DFT results

At the B2GP-PLYP-D3(BJ)//ωB97X-D3(BJ) level, gaseous SiCl(OH)2 (name: chlorodihydroxosilicon) (remark: not checked against measurements) shows a first vertical ionization energy of 8.59 eV, an adiabatic ionisation potential (AIP) of 7.11 eV, a vertical EA of 0.99 eV, an adiabatic electron affinity of 1.95 eV and a first VDE of the corresponding monoanion of 3.18 eV.

At the B2GP-PLYP-D3(BJ)//ωB97X-D3(BJ) level, gaseous AsH(CF3) (name: hydrido(trifluoromethyl)arsenic) (remark: not checked against measurements) shows a first vertical ionization energy of 9.85 eV, an adiabatic IP (cation undergoes rearrangement) of 8.78 eV, a vertical EA of 1.74 eV, an adiabatic electron affinity of 1.87 eV and a first VDE of the corresponding monoanion of 1.98 eV.

According to CCSD(T)//ωB97X-D3(BJ), gaseous SiH2I2 (name: diiodosilane) has a first vertical ionization energy of 9.57 eV.

At the CCSD(T)//ωB97X-D3(BJ) level, gaseous In(OMe)2 (name: dimethoxoindium) (remark: not checked against measurements) shows a first vertical ionization energy of 8.10 eV, an adiabatic ionisation potential (AIP) of 7.40 eV, a vertical EA of 2.07 eV, an adiabatic electron affinity of 2.63 eV and a first VDE of the corresponding monoanion of 3.00 eV.

According to ωB97M-V//ωB97X-D3(BJ), gaseous ReO3(NH2) (name: amidotrioxorhenium) (remark: not checked against measurements) has a first vertical ionization energy of 11.20 eV, an adiabatic ionisation potential (AIP) of 10.88 eV and an adiabatic electron affinity of 1.53 eV.

At the PBE0-D3(BJ)//ωB97X-D3(BJ) level, gaseous InHCl2 (name: dichlorohydridoindium) (remark: not checked against measurements) shows a first vertical ionization energy of 10.96 eV, an adiabatic ionisation potential (AIP) of 10.35 eV, a vertical EA of 0.49 eV, an adiabatic electron affinity of 1.73 eV and a first VDE of the corresponding monoanion of 2.74 eV.

According to CCSD(T)//ωB97X-D3(BJ), gaseous RuMeF2 (name: difluoro(methyl)ruthenium) (remark: not checked against measurements) has a first vertical ionization energy of 9.75 eV, a vertical EA of 1.80 eV, an adiabatic electron affinity of 1.91 eV and a first VDE of the corresponding monoanion of 2.01 eV.

At the B2GP-PLYP-D3(BJ)//ωB97X-D3(BJ) level, gaseous SnF4(NCMe) (name: (acetonitrile)tetrafluorotin) (remark: not checked against measurements; an electronic state is unsure) shows a first vertical ionization energy of 13.77 eV.

According to B2GP-PLYP-D3(BJ)//ωB97X-D3(BJ), gaseous Nb(NH2)2 (name: diamidoniobium) (remark: not checked against measurements) has a first vertical ionization energy of 6.74 eV and an adiabatic ionisation potential (AIP) of 6.28 eV.

According to ωB97M-V//ωB97X-D3(BJ), gaseous GeH2Et (name: ethyldihydridogermanium) (remark: not checked against measurements) has a first vertical ionization energy of 7.94 eV, an adiabatic ionisation potential (AIP) of 7.12 eV, a vertical EA of 0.81 eV, an adiabatic electron affinity of 1.48 eV and a first VDE of the corresponding monoanion of 1.95 eV.

At the B2GP-PLYP-D3(BJ)//ωB97X-D3(BJ) level, gaseous Al(tBu)2 (name: bis(tert-butyl)aluminium) (remark: not checked against measurements) shows a first vertical ionization energy of 6.45 eV, a vertical EA of 0.67 eV, an adiabatic electron affinity of 1.03 eV and a first VDE of the corresponding monoanion of 1.27 eV.

At the B2GP-PLYP-D3(BJ)//ωB97X-D3(BJ) level, gaseous NbO(NH2)3 (name: triamidooxoniobium) (remark: not checked against measurements; a structure keeps a stray imaginary mode; spin-contaminated) shows a first vertical ionization energy of 8.82 eV.